| Crystal | Symmetry | Theory | Electronic density of states near the Fermi level (within about 0.2 eV) [states/eV per atom] | Spin polarization near the Fermi level [%] | max. atomic spin moment m_s [μB] |
|---|---|---|---|---|---|
| FePtNi6 | P4/mmm, no. 123 | optB88-vdW | 1.285 | -61.76 | 2.823 |